First-principles data

When InSb (space group F-43m) ((111)[11-2] shear loading, all other σ_ij = 0) is calculated with r2SCAN, the shear force per unit deformed area at 21% shear strain is 2.48 GPa, the shear force per unit deformed area at 24.5% shear strain is 2.65 GPa, the shear force per unit deformed area at 28% shear strain is 2.75 GPa, the shear force per unit deformed area at 31.5% shear strain is 2.77 GPa, the shear force per unit deformed area at 35% shear strain is 2.72 GPa and the shear force per unit deformed area at 38.5% shear strain is 2.63 GPa.

When CdS (space group F-43m) (in shear on (111) along [1-10], other stresses relaxed) is calculated with PBEsol, the shear force per unit deformed area at 1.4% shear strain is 0.17 GPa, the shear force per unit deformed area at 3.5% shear strain is 0.43 GPa, the shear force per unit deformed area at 7% shear strain is 0.84 GPa, the shear force per unit deformed area at 10.5% shear strain is 1.21 GPa, the shear force per unit deformed area at 14% shear strain is 1.54 GPa and the shear force per unit deformed area at 17.5% shear strain is 1.82 GPa.

When BAs (space group F-43m) (shear plane (111), shear direction [11-2], constant isotropic confining pressure 4 GPa, all other stresses relaxed, stress and strain zeroed after pressurization) is calculated with PBEsol, the shear force per unit deformed area at 42% shear strain is 18.4 GPa, the shear force per unit deformed area at 45.5% shear strain is 18.6 GPa, the shear force per unit deformed area at 49% shear strain is 18.5 GPa, the shear force per unit deformed area at 52.5% shear strain is 18.4 GPa and the shear force per unit deformed area at 56% shear strain is 17.8 GPa.

We ran PBEsol on Ru (space group Fm-3m) ((111)[-1-12] shear loading, all other σ_ij = 0) and found that its shear force per unit deformed area at 1.4% shear strain is 2.19 GPa, its shear force per unit deformed area at 3.5% shear strain is 5.57 GPa and its shear force per unit deformed area at 7% shear strain is 11.8 GPa.